Simulation summary

- Cd2ZnTe3 in I-4m2: AM05 theoretical bandgap 0.8 eV
- GaAl3As4 in Cm, +4.5% shear strain between [001] and [010]: PBE theoretical bandgap 1.0 eV; vs measured: unstrained Ga0.25Al0.75As (alloy, F-43m): band gap = 2.0 eV (300 K, indirect, Schottky barrier photoresponse)
- NbTaO₅ in Pm, No. 6, at 4.5 GPa: PBE theoretical bandgap 1.9 eV
- Bi₃SbTe₆, 2D slab, isotropic in-plane strain of -3%: r²SCAN theoretical bandgap 1.3 eV